Computed values

Q: What does DFT-PBEsol give for Pt3Ni2Cd (P4/mmm, tetragonal)?
A: The softest optical mode frequency at q = 0 (negative if unstable) is 63.10 cm-1.

Task: estimate the DFT-HSE06 result for Ga4NP2Sb (Pmm2, orthorhombic).
Answer: softest optical mode frequency at q = 0 (negative if unstable) 58.25 cm-1

Task: estimate the PET-OMat-S (machine-learned potential) result for Al2AgCu5 (P4/mmm, tetragonal).
Answer: softest optical mode frequency at q = 0 (negative if unstable) 102.3 cm-1

Task: estimate the DFT-HSE06 result for AlCuN (P4/nmm, tetragonal) (at a pressure of 12 GPa).
Answer: softest optical mode frequency at q = 0 (negative if unstable) 111.6 cm-1